Q: What does r2SCAN+SOC give for BaSrZn2 (space group R3m)?
A: The DOS within ~0.4 eV of EF is 0.932 states/eV per atom.

Q: What does PBEsol give for the (111) surface of PuRh3 (space group Pm-3m) (11.4 Å film)?
A: The E_vac − EF is 4.1 eV.

Q: What does PBEsol+DMFT give for Cu₂NiMn (space group I4/mmm)?
A: The maximum long-time d-shell magnetic moment in the paramagnetic phase is 3.515 μ_B and the instantaneous d-shell moment (maximum over sites) is 3.662 μ_B.

Q: What does r²SCAN give for CoNbTa (space group Fmmm)?
A: The theoretical band gap Eg is 0.0 eV.

Q: What does r²SCAN give for a W₆Ta(101̄0) slab (space group R3̄) (thickness t = 6.8 Å)?
A: The γ_surf is 3.7 J/m².

Q: What does HSE12s give for the (010) surface of Au3Ag4 (space group Immm) (6.1 Å film)?
A: The theoretical band gap Eg is 0.0 eV.

Task: estimate the HSE06 result for neutral interstitial boron in AuPt₃ (space group R3̄m) (Pt-rich case, periodic cell with 36 atoms) (remark: doubtful: it includes the strain energy of another functional's geometry).
Answer: formation enthalpy -0.9 eV

Task: estimate the r²SCAN result for neutral palladium on the tin site (site 3 of 3) in Sn₄InPd₃Sr₂ (space group P4̄m2) (supercell size: 30 atoms).
Answer: DOS within ~0.4 eV of EF 0.439 states/eV per atom

Q: What does HSEsol give for AlB2-type vanadium diboride?
A: The DOS within ~0.4 eV of EF is 0.282 states/eV per atom.

Q: What does PBEsol give for Y8InSe4 (space group I4/m)?
A: The elastic stiffness c33 is 110.5 GPa, the elastic stiffness c44 is 41.70 GPa, the ν (Hill average) is 0.285, the polycrystalline longitudinal elastic wave velocity vl is 4.441 km/s, the vt (polycrystal) is 2.435 km/s and the Debye temperature derived from elastic moduli is 271.4 K.

Q: What does HSE06 give for an In₅Sr(101̄0) slab (space group P6/mmm) (thickness t = 17.9 Å)?
A: The theoretical band gap Eg is 0.0 eV.

Task: estimate the r2SCAN+D4 result for an ordered LaP₀.₂Sb₀.₈(100) slab (space group I4/mmm) (thickness t = 9.0 Å).
Answer: valence band maximum below the vacuum level 3.5 eV